First-principles data

1. Pd2AgZn6 [P-62m]: HISS density of states within about 0.2 eV of the Fermi energy 0.225 states/eV per atom
2. hexagonal lanthanum copper zinc silicide (La2CuZnSi2) [No. 187]: DFT-HSE06 density of states within about 0.2 eV of the Fermi energy 0.639 states/eV per atom
3. monoclinic B1 S2 Se3 Y6 [No. 12], (010) face, 17.6 Å thin film: HISS density of states within about 0.2 eV of the Fermi energy 0.333 states/eV per atom
4. Ca2RhN2 [I4/mmm], (001) surface, 6.1 Å film: DFT (LDA) density of states within about 0.2 eV of the Fermi energy 0.874 states/eV per atom
5. Co2NiAl4 [R3m]: DFT-PBEsol density of states within about 0.2 eV of the Fermi energy 0.644 states/eV per atom, spin polarization near the Fermi level -19.18 %, maximum local spin moment 0.607 μB
6. monoclinic Fe-Ir compound Fe2Ir [No. 12], (100) face, 16.7 Å thin film: DFT-HSE06 density of states within about 0.2 eV of the Fermi energy 0.360 states/eV per atom, spin polarization near the Fermi level -26.45 %, maximum local spin moment 3.347 μB
7. hexagonal Ge1 Ir2 Mg4 Si1 [No. 187]: DFT-HSE06 density of states within about 0.2 eV of the Fermi energy 0.207 states/eV per atom
8. MAX-phase Ti2GaC: DFT-PBEsol density of states within about 0.2 eV of the Fermi energy 0.339 states/eV per atom
9. Pt-Sn-Bi compound Pt2SnBi, (001)-cut slab, ~15 Å thick ({10-10} of the parent hexagonal lattice), outermost Bi replaced by Sb: DFT-PBEsol (remark: doubtful) density of states within about 0.2 eV of the Fermi energy 0.473 states/eV per atom
10. hexagonal Y-Pt-In-Sn compound Y3PtIn3Sn2 [No. 189], (10-10) face, 13.0 Å thin film: DFT-r2SCAN density of states within about 0.2 eV of the Fermi energy 0.325 states/eV per atom
11. tetragonal Mg-Ga-Al compound MgGa2Al2 [No. 139], (100) face, 10.3 Å thin film: DFT-PBEsol (remark: doubtful) density of states within about 0.2 eV of the Fermi energy 0.366 states/eV per atom
12. O3-NaTiS2 [R-3m], (11-20) surface, 10.4 Å film: DFT-PBEsol density of states within about 0.2 eV of the Fermi energy 0.446 states/eV per atom
13. FePt3Ga [C2/c], (001) surface, 4.4 Å film: DFT-PBEsol density of states within about 0.2 eV of the Fermi energy 0.665 states/eV per atom, spin polarization near the Fermi level -32.54 %, maximum local spin moment 3.229 μB
14. monoclinic Ca-Mg-Au-Al compound CaMgAuAl [No. 12]: TASK density of states within about 0.2 eV of the Fermi energy 0.352 states/eV per atom
15. orthorhombic Cu-Bi compound CuBi [No. 51], 2D sheet, layer number N = 1: r2SCAN+D4+SOC density of states within about 0.2 eV of the Fermi energy 0.217 states/eV per atom
16. orthorhombic cesium uranium gold selenide (CsUAuSe3) [No. 63], (110) face, 8.0 Å thin film: DFT (LDA) density of states within about 0.2 eV of the Fermi energy 1.388 states/eV per atom, spin polarization near the Fermi level 100 %, maximum local spin moment 1.850 μB